Computed values

formula; space group; method; result
NbWIr6; P4/mmm; r2SCAN meta-GGA; "volume-normalised absorption cross-section of a small spherical particle in water over 400–700 nm 6.1 μm²/μm³; volume-normalised absorption cross-section of a small spherical particle in water over 700–1350 nm 2.7 μm²/μm³"
Y2Ni4RhGa3; P-4m2; r2SCAN meta-GGA; "closest Ni–Ga contact distance 2.37 angstrom; closest Ni–Rh contact distance 2.48 angstrom; closest Y–Ni contact distance 2.89 angstrom"
rhombohedral Cs2LiFe3F12; No. 166; HSE06 hybrid DFT; theoretical minimum direct energy gap 4.46 eV
Co(H2PO2)Cl·H2O; Pbca; r2SCAN+U+rVV10; theoretical minimum direct energy gap 3.70 eV
triclinic Nd2MoO4(SeO3)2; No. 2; r2SCAN shifted to the HSE06 gap; "n (λ = 589 nm, E at 57° to b) 1.98; n (λ = 589 nm, E at 33° to b) 2.02; refractive index (589 nm, 41° from c) 2.04"
monoclinic Hf2ZrCo2Pd2As4; No. 6; r2SCAN meta-GGA; "intraband plasma frequency 1.03 eV; rms Fermi velocity ⟨v_F²⟩^(1/2) 1.48 ×10⁵ m/s; product of resistivity and mean free path 79.5 ×10⁻¹⁶ Ω m²; smallest principal plasma frequency 0.58 eV; largest intraband plasma frequency 1.31 eV; resistivity–mean free path product along the best axis 53.8 ×10⁻¹⁶ Ω m²"
tetragonal Ti5CrSb2; No. 140; r2SCAN meta-GGA; "occupation n_5p per Sb atom 3.8; normalized first moment of the occupied Sb 5p projected density of states about E_F -3.81 eV"
AgCu5F12; P-1; r2SCAN+U; formation energy per atom -1.78 eV/atom